DFT results

the reaction CFO* → CF* + O* on Rh(100); r2SCAN+rVV10//rev-vdW-DF2 (remark: the same calculation in rev-vdW-DF2 missed its lab check); activation barrier from the adsorbed reactant 1.14 eV